When CoPtNi2Si4 (space group Pm) is calculated with PBEsol, the ΔE_f is -0.65 eV per atom.
We ran PBEsol on the (10-10) PdNiSi surface (space group P-62m) (21.1 Å thick film) and found that its D(E) averaged from about 0.2 eV below to about 0.2 eV above E_F is 0.280 states/eV per atom.
When CoCuAl2 (space group P4/mmm) is calculated with r2SCAN, the D(E) averaged from about 0.4 eV below to about 0.4 eV above E_F is 0.288 states/eV per atom, the spin polarization P close to the Fermi level is -2.33 % and the max. atomic spin moment m_s is 0.773 Bohr magnetons.
When a thin (11-20)-oriented layer of TaC (roughly 11 angstroms thick) is calculated with r2SCAN+SOC, the workfunction is 4.13 eV.
When a substitutional vanadium impurity at the titanium site (4-fold site) in ordered Zr0.5Ti0.5O2 (space group Cm) (doped with 25% vanadium) is calculated with PBE, the total spin moment m_s of the cell is 1 Bohr magnetons and the max. atomic spin moment m_s is 0.652 Bohr magnetons.
We ran r2SCAN on a freestanding sheet of TaWS4 and found that its workfunction is 6.00 eV.
We ran PBEsol on the (1 0 0) ordered Sc0.6In0.4N surface (space group C2/m) (18.4 Å thick film) and found that its surface formation energy is 2.45 J m⁻².
We ran PBE on Si substituting for Al in LaYAl2O6 (space group Imm2) (1 in 8) and found that its lattice constant a is 5.357 Å, its unit cell dimension b is 7.457 Å, its lattice parameter c is 5.367 Å, its ⟨d⟩ from the doped site to its 6 NNs is 1.823 Å and its relative variation of the volume per atom is -0.892 %.
When InAl4GaN6 (space group Cm) is calculated with PBEsol, the computed bandgap energy is 2.30 eV.
When rhombohedral In2O3 is calculated with LDA (remark: doubtful: it includes the strain energy of another functional's geometry), the ΔE_f is -1.87 eV per atom. Experiment gives it a formation enthalpy of -925.92 kJ/mol (α, 298 K).
We ran MACE-MPA-0 (machine-learned potential) on a substitutional tantalum impurity at the niobium site (Ta_{Nb}) in L21 NbFe2Al (on 1 of 8 sublattice sites) and found that its energy of substitution is -0.19 eV.
When ordered Cd0.25Zn0.75S0.75Te0.125Se0.125 (space group Pm) is calculated with BLYP+D3, the directionally averaged hole effective mass (harmonic mean) is 0.326 m_0 and the alloy formation enthalpy from the R3m parent compounds CdZn3S3Se and CdZn3S3Te is 0.643 meV per atom.
When the (11-20) EuGe2 surface (space group P6/mmm) (6.6 Å thick film) is calculated with PBE, the average nearest-neighbor distance is 2.778 Å, the extent of the slab's atomic coordinates along the surface normal is 4.524 Å and the closest atom–atom distance is 2.539 Å.
When a substitutional hafnium impurity at the titanium site (Hf_{Ti}) (14-fold site) in Ti5Nb (space group P6/mmm) (on 1 of 30 sublattice sites) is calculated with r2SCAN, the energy of substitution is 0.08 eV.
We ran LDA on TiIrBr6 (space group C2) and found that its max. atomic spin moment m_s is 0.732 Bohr magnetons.
We ran BLYP on the (001) surface of AgReO4 (space group I41/a) (8.7 Å film) and found that its electron affinity is 5.01 eV.